Calculated properties

Task: estimate the r²SCAN result for Rb2KCu3Sb2 (R-3m).
Answer: mean atomic volume 30.6 Å^3/atom

Task: estimate the OFR2 result for Sc2GeSe (P3m1) (with the lattice vectors of Sc2GeTe).
Answer: electronic DOS in a window of about ±0.2 eV centered on the Fermi energy 0.540 states/eV per atom

Q: What does TPSSh give for H8Co3P2O12 (P2_1/c)?
A: The magnetic moment is 0.36 μ_B/atom.

Task: estimate the PBEsol result for Y7Ni2TeSe (Imm2).
Answer: electronic DOS in a window of about ±0.4 eV centered on the Fermi energy 0.919 states/eV per atom

Task: estimate the r²SCAN result for NiCoPd3Al (P-6m2).
Answer: electronic DOS in a window of about ±0.2 eV centered on the Fermi energy 0.597 states/eV per atom, spin polarization ratio near the Fermi energy -48.58 % and largest local spin magnetic moment μ_spin 2.279 μB

Q: What does SevenNet-l3i5 (machine-learned potential) give for Sr2LaFe3O9 (P-3m1) (under biaxial strain of -1% in the (0001) plane)?
A: The mean atomic volume is 11.8 Å^3/atom.

Q: What does RPA@r²SCAN give for dizinc titanate (I4/mmm)?
A: The formation energy is -1.97 eV/atom.
Experimentally, Zn2TiO4 (Fd-3m) has a formation enthalpy of -393.1 kcal/mol (298 K).

Q: What does HSE06+D3 give for hafnium triselenide (P2_1/m) (ε_[010] = +1.5%, uniaxial)?
A: The mean atomic volume is 23.9 Å^3/atom.

Task: estimate the r²SCAN+rVV10 result for HfZr3STe7 (P3m1) (at 4.5 GPa).
Answer: electronic DOS in a window of about ±0.4 eV centered on the Fermi energy 0.287 states/eV per atom

Task: estimate the SG4 result for CaIrPb2 (Cmcm) (under biaxial strain of -2% in the (001) plane).
Answer: calculated electronic band gap 0.00 eV

Task: estimate the MS2 result for TaCoNiAl (F-43m).
Answer: calculated electronic band gap 0.00 eV

Task: estimate the vdW-DF2 result for AISe (P4_2/m) (ε_[100] = -0.5%, uniaxial).
Answer: conduction-band effective mass 0.39 m₀

Task: estimate the r²SCAN+rVV10 result for Ni2AgAl3 (P3m1).
Answer: formation energy -0.17 eV/atom

Task: estimate the EAM (force field) result for Co2Pt2Ni3 (R-3m).
Answer: G_VRH 59.33 GPa, isotropic Young's modulus in the Voigt–Reuss–Hill (VRH) scheme 160.6 GPa, elastic constant C11 281.5 GPa, elastic constant C12 147.7 GPa, elastic constant C13 125.0 GPa and elastic constant C33 286.5 GPa

Q: What does vdW-DF2 give for MgZnSiAl2 (I4mm) (ε_[110] = +1%, uniaxial)?
A: The calculated electronic band gap is 0.00 eV.

Task: estimate the PBEsol result for Ni5LiP (P4/mmm) (+3% uniaxial strain along [110]).
Answer: calculated electronic band gap 0.00 eV

Q: What does r²SCAN+D4 give for C2HgN2O2 (C2/m)?
A: The conduction-band effective mass is 2.19 m₀.

Q: What does HSE06 give for Ga3BP4 (I-42m) (I-42m order)?
A: The calculated electronic band gap is 1.91 eV.

Q: What does r²SCAN give for Ni2CuAl (P4/mmm)?
A: The min. optical phonon freq. at Γ (imag. as negative) is 182.0 1/cm.

Task: estimate the HSE12 result for K4AuCuAsP (Cm) (under 3 GPa pressure).
Answer: calculated minimum direct band gap 2.021 eV

Q: What does PBEsol give for ordered In0.4Al0.6P (R3m)?
A: The conduction-band effective mass is 0.35 m₀.

Task: estimate the r²SCAN+D3(BJ) result for As2Te5 (C2/m) (-1% biaxial strain in the (100) plane).
Answer: cell parameter a 13.99 Å, b-axis lattice constant 3.969 Å, lattice parameter c 9.400 Å, density 5.893 g/cm^3, average nearest-neighbor distance ⟨d_NN⟩ 2.713 Å and shortest bond length from Te to its first coordination sphere 2.665 Å

Task: estimate the MACE-MPA-0 (machine-learned potential) result for TiMoMn4 (F-43m).
Answer: longitudinal sound velocity v_l (polycrystalline) 5.854 km s⁻¹, transverse sound velocity v_t of the polycrystalline aggregate 2.799 km s⁻¹ and Debye characteristic temperature from elastic data 402.3 K

Task: estimate the PBEsol result for gallium orthoniobate (P1) (ordered P1 structure with 59% unlike-atom pairs) (remark: doubtful: it relaxed to a cell whose proportions differ from the given one's by over 8%).
Answer: formation energy -2.36 eV/atom

Q: What does PBEsol give for La2YIn3S6 (C2/m) (under biaxial strain of +1.5% in the (010) plane)?
A: The directional harmonic mean hole mass ⟨1/m_h*⟩⁻¹ is 0.337 m₀, the energy difference ΔE with respect to the unstrained lattice is 3.012 meV/atom and the mean in-plane stress σ_∥ (positive = tensile) is 1.245 GPa.

Q: What does MS-PBEl give for MgCdZn4Se6 (P3m1) (-0.75% uniaxial strain along [1-100])?
A: The conduction-band effective mass is 0.12 m₀.

Q: What does rVV10 give for TiNi2Zn (P4/mmm)?
A: The bulk elastic modulus is 144 GPa.

Task: estimate the r²SCAN+D3(BJ) result for TiSn3SSe7 (P3m1).
Answer: density 5.507 g/cm^3, average nearest-neighbor distance ⟨d_NN⟩ 2.649 Å, cell parameter a 3.743 Å and average Ti-site bond length (6 nearest neighbors) 2.594 Å

Q: What does PBEsol give for MnCo6Ga6 (Immm)?
A: The formation energy is -0.17 eV/atom.

Task: estimate the PET-OMAD-S (machine-learned potential) result for Ca2W2N5 (C2/m) (+3% [010]/[001] shear strain).
Answer: energy difference ΔE with respect to the unstrained lattice 2.581 meV/atom and shear stress 1.886 GPa

Task: estimate the PBEsol result for ordered Sc3Sn0.5Ge0.5S2 (C2/m).
Answer: formation energy -1.56 eV/atom

Task: estimate the PET-OMAD-S (machine-learned potential) result for ordered Sn0.2Ge0.8S0.6Te0.4 (R3m) (under biaxial strain of +1.6% in the (0001) plane).
Answer: energy difference ΔE with respect to the unstrained lattice 2.827 meV/atom and mean in-plane stress σ_∥ (positive = tensile) 1.197 GPa